ordered GaAs0.75Sb0.25 (space group R3m) by LDA -> lowest zone-center optical phonon frequency (negative if imaginary) 41.46 cm⁻¹
antiperovskite Sr3SnO (space group Pm-3m), +2.4% biaxial strain in the (001) plane, other dimensions held by HSEsol -> energy relative to the unstrained structure 12.93 meV atom⁻¹, ⟨σ∥⟩ (tension positive) 2.916 GPa
LaRu2SiGeN (space group I4mm) by PBEsol (remark: doubtful: the cell and its end members may not have kept one structure) -> ΔE_mix vs. I4/mmm LaRu2Si2N and I4/mmm LaRu2Ge2N -0.760 meV atom⁻¹
SrMgPt2Sn (space group I-4m2) by PBEsol -> elastic stiffness constant C33 148.9 GPa, elastic stiffness constant C44 28.68 GPa, intraband plasma frequency ωp (isotropic average) 5.072 eV, bare in-plane plasma frequency ωp,ab 5.288 eV, intraband plasma frequency ωp (E ∥ c) 4.610 eV, direction-averaged ρλ 13.84 10⁻¹⁶ Ω m²
CaCu2Sn (space group P4/mmm) by PBEsol -> calculated energy gap 0.00 eV
Cu2Zn4AlSi (space group P-6m2) by r2SCAN -> calculated energy gap 0.00 eV
InAl3As3Sb (space group P3m1) by PET-OMat-S (machine-learned potential) (remark: without LO-TO splitting) -> highest optical phonon frequency at Γ 353 cm⁻¹
Hf2CB (space group I41/amd), lattice fixed to that of Hf2CN by LAK -> mean density of states in a window of roughly ±0.2 eV centred on EF 0.292 states/eV per atom
polar orthorhombic ZrO2 by rigid-ion Morse (force field) -> energy per atom referenced to the P21/c structure -5.28 meV atom⁻¹
Cu2NiSiO4 (space group P2/m) by HSE06 -> largest local magnetic moment (spin contribution) 1.710 Bohr magnetons
Rb3NbSeTe3 (space group R3m), +2.4% biaxial strain in the (0001) plane by PBEsol -> energy relative to the unstrained structure 2.630 meV atom⁻¹, ⟨σ∥⟩ (tension positive) 0.426 GPa
CaIr3B (space group Pm-3m) by SevenNet-l3i5 (machine-learned potential) -> lowest zone-center optical phonon frequency (negative if imaginary) -71.20 cm⁻¹
Ba2CuAgGe6 (space group Amm2) by LDA -> formation energy from the elements -0.42 eV per atom
ScAl2N3 (space group I-4m2) by mTASK -> electron effective mass m* 0.48 m_e
HfRuCoAl (space group F-43m) by LDA -> mean density of states in a window of roughly ±0.2 eV centred on EF 0.127 states/eV per atom
GaAlSb2 (space group P3m1) by PBEsol -> mean atomic volume 29.0 Å³ per atom